Compound, Symmetry, System, Functional, Remark, DOS near EF (about ±0.2 eV) [states/eV per atom]
HgSn3SbAs(010) surface, "P21/m, monoclinic", 4.1 Å thin film, hybrid DFT (HSE06), doubtful, 0.209